First-principles data

With r2SCAN and r2SCAN+rVV10, we obtain for ZrP2Se6 (R3) a refractive indices for light polarised (across c) of 2.908 and a refractive indices for light polarised (along c) of 2.341.